Calculated properties

PBEsol gives the band of the Si-H stretch of SiH bonded to three Si (2 modes per cell) at the reacting site before the step SiH2Cl2(g) → SiH2Cl* + Cl* (at two bonded surface atoms (bare Ge and bare Ge)) on otherwise H-covered Si(110) (1.3 nm² cell) (remark: not checked against measurements) an integrated IR absorption intensity per cell, polarised along the surface normal of 18 km/mol.
rev-vdW-DF2 predicts that the band of the torsion of OH bonded to Si (one mode per cell) at the reacting site before the step O-H* + O-Hf(NEtMe)3* → (O)2Hf(NEtMe)2* + HNEtMe (earlier: Hf(NEtMe)4 binds at O-H and loses NEtMe as HNEtMe) on amorphous SiO2 with a surface OH density of 4.1 nm⁻² (slab model with a cell area of 1.5 nm²) (remark: not checked against measurements; one small patch, and a learned potential made the glass) has an integrated IR absorption intensity per cell, polarised along the surface normal of 0.4 km/mol.